1. CuCsF4 (I4/mcm): HSE06 E_f -2.02 eV/atom
2. ZnSr2TeO6 (Fm-3m): r2SCAN E_f -2.22 eV/atom
3. SrGeN2 (P2_1/c): r2SCAN E_f -0.70 eV/atom
4. Fe2BiAcO6 (Cm): r2SCAN E_f -2.13 eV/atom
5. AlLiSiO4 (C222_1): r2SCAN E_f -3.00 eV/atom; vs experiment: AlLiSiO4 (β-eucryptite): formation enthalpy -2115 kJ/mol (298 K)
6. LiMgMn2Te4 (I-42m): PBE E_f -0.41 eV/atom
7. Mn2CoO4 (I4_1/a): r²SCAN+rVV10 E_f -1.88 eV/atom
8. Be4Au3Cu3Ir2 (P4/mmm): r2SCAN E_f -0.29 eV/atom